First-principles data

In2Mg3Ti3 (space group Amm2) | r2SCAN | Θ_CW: 522 K